According to DFT-r2SCAN, $\mathrm{In_{Mg}}$ in MgO$_{3}$Pt in R3c, No. 161 (1/8 substitution) (remark: doubtful: the moment doesn't fit the electron count, so bands are partly filled on this k-mesh) has a net spin moment of the cell of 0.779 μB and a largest spin moment on one atom of 0.080 μB.
At the r²SCAN-L level, WTiSi3C5 in P3m1 shows a density of states within about 0.4 eV of the Fermi level of 0.304 states/eV per atom.
At the DFT (LDA) level, $\mathrm{Te_{Se}}$ in ordered ScSe$_{0.8}$S$_{0.2}$ in I4/m, No. 87 (1/12 substitution) (remark: doubtful: it includes the strain energy of another functional's geometry) shows a substitution energy of 1.3 eV.
According to DFT (LDA), AgAl$_{3}$Cu in I4mm, No. 107 (remark: doubtful) has a density of states within about 0.4 eV of the Fermi level of 0.336 states/eV per atom.
According to DFT (LDA), Mg2Ga in P31c has a density of states within about 0.4 eV of the Fermi level of 0.343 states/eV per atom.
According to DFT-PBEsol, Ru4Ir5Co3 in P3m1 has an energy of formation of 0.1 eV per atom.
According to DFT-r2SCAN, Na substituting for Sr in Sr2CoMoO6 in I4/m (1 in 6) (remark: not the ground state) has a largest spin moment on one atom of 2.954 μB.
At the HSEsol level, the (010) surface of SrMgZn2F8 in Cmmm (7.0 Å film) shows a computed band gap of 6.9 eV.
According to PET-OMAD-S (machine-learned potential), Cu$_{2}$Ta$_{3}$TiV$_{6}$ in R3m, No. 160 has an energy of formation of 0.0 eV per atom.
According to DFT-PBEsol, neutral $\mathrm{V_{In}}$ (site 3 of 3) in In$_{5}$Sn$_{3}$ in P4/mmm, No. 123 (32-site supercell, μ_Sn at the Sn-rich limit) has a defect formation energy of 0.4 eV.
According to DFT (LDA), Cl$_{5}$Cs$_{2}$Ni in I4mm, No. 107 has an energy of formation of -1.5 eV per atom.
At the DFT-r2SCAN level, the Co$_{3}$FeNi$_{2}$(11$\bar{2}$0) surface in P3m1, No. 156 (3.7 Å thick) shows a net moment of 1.8 μB per atom.